Q: What does r²SCAN+rVV10 give for the band of the skeletal bend at CH bonded to two C and Ir (mixed with the antisymmetric Ir-C stretch of CH bonded to two C and Ir; the lower in wavenumber of 2 such; one mode per cell) at the reacting site after the step O-H* + Ir(EtCp)(cod) → O-Ir(cod)* + EtCpH (cod = 1,5-cyclooctadiene) on α-cristobalite SiO2(101) with a single-silanol density of 4.9 nm⁻² (cell covering 1.6 square nanometres) (remark: the product may have lower forms)?
A: The contribution of the assigned motion to the band is 50 %.